First-principles data

Compound & System & Functional & Remark & Result \\
\hline
β-Si3N4(0001) surface with 6.0 NH2/nm² and 6.0 NH/nm² & one impact of a neutral 25 eV Ar atom, incident along the normal, aimed at a point 0.1 Å from the highest Si atom, on a line that passes 0.52 Å from H 0.9 Å above the top and 0.98 Å from N at the top, slab at 0 K & r2SCAN & not checked against measurements; one trajectory, not a mean & lasting energy change (of the relaxed slab and whatever left it, at rest, over the untouched slab and the free projectile) 1.56 eV \\
silicon (100)-(2×1) with each dimer atom bonded to one chlorine, after 6.8 per nm² of the chlorine is replaced by fluorine & one impact of a neutral 25 eV Ar atom, 0° incidence, line of flight 1.31 Å from Si located 2.5 Å under the top and 0.63 Å from Si located 3.8 Å under the top, surface temperature 0 K & PBEsol on r2SCAN geometries & not checked against measurements; not converged with the k-mesh; one trajectory, not a mean & lasting energy change (of the relaxed slab holding the Ar and whatever left it, at rest, over the untouched slab and the free projectile) 6.85 eV \\
fluorinated m-HfO2(-111) (18.3 F/nm²) & one impact of a neutral 25 eV Ar atom, incident at 30° from the normal, on a line that passes 1.72 Å from F 1.0 Å above the top and 1.09 Å from Hf 0.5 Å below the top, slab at 0 K & r2SCAN & not checked against measurements; one trajectory, not a mean & lasting energy change (of the relaxed slab and whatever left it, at rest, over the untouched slab and the free projectile) 1.01 eV \\